First-principles data

| Crystal | Space group | Case | Method | Remark | Result |
|---|---|---|---|---|---|
| Mo | Im-3m | free-standing 1.78 nm thick (110) film, 8 atomic layers, with 7.1 F atoms/nm² adsorbed in an ordered layer on the top face, 300 K, current along [001] | RPBE on rescaled r²SCAN geometries | not checked against measurements | width-normalised Sharvin conductance GSh/W 24.3 G₀/nm; ballistic conductance per unit area 1.05 ×10¹⁵ S/m²; ballistic conductance per area normalized to the bulk value 0.840; conductivity ratio σ/σ_bulk assuming equal, constant relaxation times 0.665; fraction of the adsorbate-free film's ballistic conductance along the same lattice direction 0.778 |
| gas-phase reaction Ni(CO)3(CNMe) → Ni(CO)3 + CNMe | - | CNMe: methyl isocyanide | a collision-limit estimate on ωB97M-V//PBE0-D3(BJ) | not checked against measurements; unsure, as CCSD(T) disagrees | maximum possible log10 k∞ at 200 °C, k∞ in s⁻¹ 5.4; maximum possible log10 k∞ at 300 °C, k∞ in s⁻¹ 7.5; maximum possible log10 k∞ at 400 °C, k∞ in s⁻¹ 8.9 |
| am-SiO₂ with a surface OH concentration of 4.1 per nm² | - | O atom (in C7H8OSi; bonded to C and Si; accepting an H bond from O) of the adsorbed product of the step O-H* + O-SiPh(OMe)2* → (O)2SiPh(OMe)* + MeOH (earlier: SiPh(OMe)3 binds at O-H and loses OMe as MeOH), adsorbed at a surface density of 0.69 × 10¹⁴ per cm² | PBEsol ΔSCF on r²SCAN+rVV10 geometries | not checked against measurements; one small patch, and a learned potential made the glass; the surface is metastable, as it has a lower form; the product may have lower forms | core-level O 1s binding-energy shift (relative to O bonded to C and Si in gaseous SiPh(OMe)3) 0.49 eV |
| wurtzite aluminium nitride | - | aluminum monovacancy (V_{Al}), charge -1, spin 1, about Cs symmetry, nucleus: N with 4 Al at 1.89 to 1.93 Å, 2.88 Å from the atom with the most spin, mean of 3 alike | HSE06 hybrid DFT | - | ¹⁴N HFC principal value Aii (lowest in magnitude) 0.90 MHz; ¹⁴N A-tensor eigenvalue of intermediate magnitude 0.93 MHz; ¹⁴N HFC tensor principal value of greatest magnitude 4.03 MHz; core-polarization contribution to the ¹⁴N isotropic hyperfine coupling constant -0.94 MHz |
| CHCCCHCC* on Ru(101̄1) | - | - | r²SCAN+rVV10//rev-vdW-DF2 | the same calculation in rev-vdW-DF2 missed its lab check | formation energy (reference species: CH₄(g), H₂(g)) 6.52 eV |
| bare Cu(111) slab | - | C atom (bonded to 3 H and Ga) of intact adsorbed GaMe, adsorbed at a surface density of 1.14 × 10¹⁴ per cm² | RPBE ΔSCF on r²SCAN+rVV10 geometries | not checked against measurements; the hole is probably overscreened in this small cell | core-level C 1s binding-energy shift (relative to C bonded to 3 H and Ga in gaseous GaMe, after adding the adsorbate-free surface's work function) -0.68 eV |
| gaseous hydrazine (N2H4) | - | N atom (bonded to 2 H and N; one of 2 alike), in the isolated-molecule limit | RPBE ΔSCF on r²SCAN+rVV10 geometries | - | N 1s BE (vs. E_vac, one-point calibration to experiment) 405.93 eV; N 1s core-level shift with respect to N bound to 3 H atoms in gaseous NH₃ 0.41 eV |
| hexagonal gallium mononitride | - | manganese on the gallium site (Mn_{Ga}), charge -1, spin 5/2, about C3v symmetry, nucleus: N with 3 Ga at 1.90 to 1.91 Å and 1 Mn at 2.07 Å, 2.07 Å from the atom with the most spin, mean of 3 alike | r²SCAN on HSE06 geometries | - | e²Qq/h (¹⁴N) -1.50 MHz; Voronoi spin population of the atom 0.077 electrons |
| antipolar orthorhombic (Pbca) Hf0.5Zr0.5O2 with La on 6.25% of the cation sites and compensating vacancies on 1.56% of the O sites | - | clamped to the polar phase's (111) plane at +3% biaxial strain, in its own lowest orientation, one quasi-random Hf15Zr15La2O63 cell | r²SCAN+rVV10 | - | volume per cation site 35.09 Å^3; σ∥ (mean in-plane stress, tensile positive) 8.3 GPa |
| abstraction reaction TiI₄ + SiCl₃ → TiI₃ + SiCl₃I in the gas phase | - | - | CCSD(T)//ωB97X-D3(BJ) | the same calculation in ωB97M-V missed its lab check on transition metals' reaction enthalpies | molar reaction enthalpy ΔrH at T = 298 K -57.9 kJ mol⁻¹ |
| gaseous RuCl3(OH) | - | name: trichloro(hydroxo)ruthenium | ωB97M-V//ωB97X-D3(BJ) | - | triplet energy relative to the singlet (without ZPE) 0.36 eV; quintet energy relative to the singlet without ZPE or thermal corrections 0.44 eV |
| tetragonal tantalum tetratelluride | P4/mcc | cell and coordinates from the r²SCAN meta-GGA | r²SCAN with spin–orbit coupling + Boltzmann transport with a constant mean free path | the same calculation in r2SCAN missed its lab check; without dispersion, so weakly bound layers or chains may lie too far apart; so anisotropic that a polycrystal's value can lie far from the mean | low-field ordinary Hall constant at 295 K for a field applied along the a direction (positive if hole-like) -6.68 ×10⁻¹⁰ m³/C; low-field ordinary Hall coefficient RH at 295 K for B ∥ c -30.4 ×10⁻¹⁰ m³/C; ordinary ⟨RH⟩ (295 K, B → 0, orientation average) -14.6 ×10⁻¹⁰ m³/C |
| cubic elemental rhodium | Fm3̄m | exchange of a solute Re atom with a neighboring Rh vacancy, jump vector (0, 0.5, 0.5) in fractional coordinates, jump length 2.69 Å | RPBE + a wind-force scattering model | the same calculation in r2SCAN missed its lab check; not relaxed in its magnetic state; its sign is often wrong in transition metals | K (= Z*w·ρ, j ∥ jump direction, negative along the electron flow) 134 μΩ·cm |
| interstitial H in a non-crystalline In-Ga-Zn mixed oxide (In:Ga:Zn = 1:2:1 by moles of metal) | - | site-averaged | HISS + transition-state theory with r²SCAN prefactors | a learned potential made the glass; not checked against measurements | log10 proton-transfer rate constant (s⁻¹) at 100 °C, O–H···O → O···H–O, lowest-barrier hop, q = +1 2.4; log10 proton-transfer rate constant (s⁻¹) at 250 °C, O–H···O → O···H–O, lowest-barrier hop, q = +1 5.4; log10 proton-transfer rate constant (s⁻¹) at 400 °C, O–H···O → O···H–O, lowest-barrier hop, q = +1 7.0 |
| bare W(110) | - | reaction C5H14NSi* + H2O → SiMe3(NMe2) + OH* at a full inhibitor layer of (dimethylamino)trimethylsilane (bound by SiMe3(NMe2) → SiC5H14N* + ½ H2; 2.0 per nm²), 1.48 nm² cell, gas at 10 Pa | transition-state theory on r²SCAN+rVV10 | this method missed its lab check on layers' densities and losses | kB T² d ln k/dT for the reaction from the adsorbed state at 250 °C 0.51 eV; log10 A (s⁻¹), reaction from the adsorbed state, 250 °C 11.5; lg(k/s⁻¹) for the reaction starting from the adsorbed state, 250 °C 6.6; decadic logarithm of the reverse reaction rate constant, k in s⁻¹, at 250 °C 3.6; EA (Arrhenius) for volatile product desorption at 250 °C 1.02 eV; log10 of the prefactor of desorption of the gaseous product in s⁻¹ at 250 °C 19.4 |
| the reaction SiF2N(CH3)2* → SiFN(CH3)2* + F* on Si-terminated NbSi2(10-12) | - | - | harmonic transition-state theory on r²SCAN+rVV10//rev-vdW-DF2 | the same calculation in rev-vdW-DF2 missed its lab check on barriers | lg(k_fwd/s⁻¹) at 200 °C -0.2; lg(k_fwd/s⁻¹) at 300 °C 2.1; lg(k_fwd/s⁻¹) at 400 °C 3.7; log10 of the backward rate constant in site⁻¹ s⁻¹ at 300 °C and unit coverages 6.4 |
| trisilicon tetranitride | - | N knock-on, β-Si₃N₄ structure, PKA off the threefold axes with 3 Si neighbors, 182-atom supercell, 0 K, recoil direction [-0.03 -0.1 0.13 1], 60° from the direction to a bonded neighbor, impact parameter 0.3 Å with the Si atom 3.4 Å ahead, single trajectory, PKA energy 56.3 eV | r²SCAN molecular dynamics | - | ΔE_pot at 2.43 fs (relative to the pristine crystal) 4.40 eV; ΔE_pot at 3.67 fs (relative to the pristine crystal) 7.31 eV; ΔE_pot at 5.37 fs (relative to the pristine crystal) 11.43 eV; ΔE_pot at 7.62 fs (relative to the pristine crystal) 16.69 eV; ΔE_pot at 11.89 fs (relative to the pristine crystal) 26.51 eV; ΔE_pot at 17.38 fs (relative to the pristine crystal) 21.30 eV |
| the gas-phase reaction Mo(OEt)4 → MoH(OEt)3 + MeCHO | - | - | ωB97M-V | not checked against measurements | enthalpy of activation at 298 K (one step) 122.1 kJ mol⁻¹; single-step barrier height in Gibbs free energy at 298 K and 1 bar 125 kJ mol⁻¹; single-step barrier height in Gibbs free energy at 500 K and 1 bar 125 kJ mol⁻¹; single-step barrier height in Gibbs free energy at 700 K and 1 bar 126 kJ mol⁻¹; single-step entropy of the transition state relative to the reactants at 298 K and 1 bar -8 J/(mol K) |
| Si-N bond breaking by H₃PO₄ (aqueous, SiO_xN_y cluster model Si(OSiH₃)₃-NHSiH₃) | - | extra explicit waters: 3, etchant: 1 M, mechanism: associative | ωB97M-V/SMD//B3LYP-D4 | this method missed its lab check | G(reactant complex) − G(separated reactants) at 25 °C 28.4 kJ mol⁻¹; Gibbs free energy of the first transition state (Si-O bond formation) relative to the separated reactants at 25 °C 56.5 kJ mol⁻¹; ΔGIM relative to the sum of the isolated reactants (adduct intermediate, T = 25 °C) 17.1 kJ mol⁻¹; Gibbs free energy of TS2 (Si–N bond cleavage) relative to the separated reactants at 25 °C 22.1 kJ mol⁻¹; ΔGPC relative to isolated reactants (T = 25 °C) -18.4 kJ mol⁻¹ |
| wurtzite AlN co-doped with Li (8.33% of cation sites) and Ti (16.7% of cation sites) | - | zero stress, single Al₃₆Ti₈Li₄N₄₈ SQS, monodomain state | HSE06 hybrid DFT | not checked against measurements | piezoelectric tensor element e33 1.94 C/m²; piezoelectric tensor element e31 -0.50 C/m²; piezoelectric tensor element e15 -0.21 C/m²; substrate-clamped piezoelectric coefficient (e31,f) -1.37 C/m² |
| cubic magnesium monoxide | Fm3̄m | phosphorus on the oxygen site (P_{O}), overall spin moment 0 μB when the defect charge is +3, 1 μB when it is +2 | r2SCAN meta-GGA | it has rearranged away from the named sites; one charge is never the lowest (negative U); this method missed its lab check | charge-state transition level (+3/+2) referenced to the VBM 1.45 eV; charge-state transition level (+3/+2) under the CBM 4.24 eV |
| MoO₂Br₂/SiH₂I₂ thermal ALD of Mo₃Si (MoO₂Br₂ dosed first) on Si-terminated Mo₃Si(110) | - | doses: 10 Pa for 2 s then 100 Pa for 10 s, with 5 s purges | a mean-field microkinetic model on rev-vdW-DF2 (worse than guessing on published processes) | this model missed its lab check; some by-products' volatility is assumed; saturation is unsure, as dense layers rebuild the surface; no growth of Mo3Si, with solid SiO2 favoured; that may be false, as this functional puts deposition too far uphill; not yet steady | net Mo deposition per ALD cycle at 100 °C 0.0086 atoms/nm²; net Si deposition per ALD cycle at 100 °C 0.017 atoms/nm² |
| gaseous RuCl2 | - | - | ωB97M-V//PBE0-D3(BJ) | spin-orbit coupling is treated only roughly | ground-state spin multiplicity 5 |
| amorphous InGaZnO4 (cooled at 3 K/ps) | - | O atom (bonded to 1 In, 1 Ga and 2 Zn; 3.16 Å from the defect) at interstitial H (charge -1; as a hydroxyl; nearest metals Ga at 2.6 Å, Ga at 2.6 Å, Zn at 3.1 Å, Zn at 3.1 Å and Zn at 3.2 Å) | r2SCAN meta-GGA | not checked against measurements; a learned potential made the glass; metals trap two of the electrons, and in HSE06 such forms are almost never as stable as charge +1; includes a lasting rearrangement of the glass; without the cell's charged background, about 0.2 eV higher per unit of positive charge; with the core hole its sign may differ | O 1s binding energy shift in the initial-state approximation, relative to the O mean in the pristine film 0.42 eV; ΔEB(O 1s, initial state) with respect to the same site in the defect-free cell 0.40 eV |
| TiN(111) slab capped by a complete O plane in place of the next N plane, with one O–H bond per three capping O atoms | - | surface Ti atom (bonded to 2 O and 3 N, and to O of the adsorbate; 1.2 Å below the adsorbate-free surface's top heavy atom; one of 2 alike) beside reacted O3 (split into O (on Ti) and O2 (on Ti)), adsorbed at a surface density of 1.08 × 10¹⁴ per cm² | PBEsol ΔSCF on r²SCAN+rVV10 geometries | its lab check passed, but had no case like this; an idealized termination; its calibration, in a metal, may not carry over; other products may be lower | Ti 2p3/2 core-level binding energy relative to EF (calibrated against one experimental peak) 455.06 eV |
| gas-phase dissociation ZnCl(dmp)⁻ → Zn(dmp) + Cl⁻ | - | dmp: 3-dimethylaminopropyl | ωB97M-V//ωB97X-D3(BJ) | not checked against measurements; the ion is at best metastable; a dipole-bound anion wouldn't show in this basis | fragmentation energy at 0 K 1.13 eV |
| N dopant at the O site of amorphous Ga-Zn-O with cation ratio Ga:Zn = 2:1 | - | 0 charge state, N coordinated to three Ga atoms at 1.88, 1.89 and 1.92 Å | r2SCAN meta-GGA | a learned potential made the glass | net atomic charge of that N from Bader analysis -1.17 e |
| gas-phase reaction InH2(OMe) → InH + MeOH | - | - | transition-state theory on PBE0-D3(BJ) | not checked against measurements | log10 of the first-order rate coefficient at the high-pressure limit, in s⁻¹, at 200 °C -5.3; log10 of the first-order rate coefficient at the high-pressure limit, in s⁻¹, at 300 °C -2.0; log10 of the first-order rate coefficient at the high-pressure limit, in s⁻¹, at 400 °C 0.3 |
| amorphous In-Ga-Zn oxide (In:Ga:Zn = 5:1:3) | - | O atom (bonded to 1 In and 3 Zn; 2.61 Å from the defect) at an O vacancy holding two H (charge 0; as two H on metals; the missing O was bonded to 3 In and 1 Zn; nearest metals In at 2.0 Å, In at 2.5 Å, Zn at 2.5 Å, In at 2.7 Å and In at 2.8 Å) | LAK on r²SCAN geometries | such values missed their lab check; a learned potential made the glass; includes a lasting rearrangement of the glass | oxygen-17 quadrupolar coupling C_Q -2.57 MHz |
| interstitial O₂ molecule in a-InGaZnO of composition In:Ga:Zn = 10:1:1 | - | charge -1, as a superoxide ion, with O bonded to Zn at 2.08 Å, and O bonded to In at 2.38 Å, In at 2.64 Å | r2SCAN meta-GGA | a learned potential made the glass | internuclear separation of the bonded O–O pair 1.329 Å; highest harmonic frequency from a partial Hessian of the defect atoms only 1161 1/cm; average Bader charge of those O atoms -0.40 e |
| Si0.5Ge0.5(100), with OH on each dimer's Si and H on its Ge, on alternate sides of the row, after replacing 0.8 OH per nm² by F | - | 1.23 nm² cell | r²SCAN+rVV10 | one random arrangement of the alloy | pre-modification mean Bader charge of surface Si that becomes bonded to 1 added F 1.08 e; average Bader charge on surface Si atoms with 1 added F, after surface modification 1.00 e; average intact back-bond distance to Ge and Si prior to modification, for surface Si subsequently coordinated by 1 added F 2.408 Å; mean bond length of the unbroken Si–Ge and Si–Si backbonds after surface modification (surface Si bound to 1 of the added F atoms) 2.403 Å |
| isolated neutral Rb–Pd diatomic system | - | lowest-lying electronic state obtained | scalar-relativistic r²SCAN | - | energy of the HOMO with the atoms 0.7 Å apart -2.21 eV; energy of the HOMO with the atoms 0.8 Å apart -2.35 eV; energy of the HOMO with the atoms 0.9 Å apart -2.62 eV; energy of the HOMO with the atoms 1 Å apart -2.82 eV; energy of the HOMO with the atoms 1.1 Å apart -2.97 eV; energy of the HOMO with the atoms 1.2 Å apart -3.03 eV |